Computed values

rev-vdW-DF2 run on Co–CH3N(CH3)CH2CHN(CH3)CH3 bond cleavage in Co(CH3N(CH3)CH2CHN(CH3)CH3)Cl2*, yielding CoCl2* and CH3N(CH3)CH2CHN(CH3)CH3*, on Co(0001) (remark: a reactant or product has no intact minimum) finished: Co-N bond length in the transition state (breaking bond) = 2.71 Å, imaginary frequency of the transition state (magnitude, rigid slab) = 36 cm^-1, net Bader charge on the adsorbate in the activated complex = -0.72 e
r²SCAN+rVV10 run on adsorbed H2O on a bare α-MoO3 (010) surface, non-dissociative adsorption, θ = 0.77 nm⁻² finished: total Bader charge summed over the adsorbate atoms, net of nuclear charge = 0.02 e, vacuum level shift ΔE_vac due to adsorption = -0.41 eV